## IGZO [P2/m], Zn antisite on the In site (ZnIn), Ga and Zn ordered in rows, charge +1, spin 1, on the In site with 6 O at a mean 2.19 Å, about Cs symmetry, nucleus: Zn with 4 O at 1.95 to 2.06 Å, 2.06 Å from the atom with the most spin, mean of 2 alike
DD-PBE0 on HSE06 geometries results
remark: the isotropic part lacks core polarization
isotropic hyperfine coupling constant of ⁶⁷Zn: -18.0 MHz
axial hyperfine parameter b(⁶⁷Zn) (where A∥ = a + 2b): 2.66 MHz

## wurtzite ZnO [P63mc], Ga on Zn's site next to a vacancy of Zn, charge 0, spin 1/2, about C1 symmetry, nucleus: Zn with 4 O at 1.92 to 2.01 Å, 2.01 Å from the atom with the most spin
DD-PBE0 on HSE06 geometries results
remark: the isotropic part lacks core polarization
isotropic hyperfine coupling constant of ⁶⁷Zn: -17.5 MHz
axial hyperfine parameter b(⁶⁷Zn) (where A∥ = a + 2b): 2.30 MHz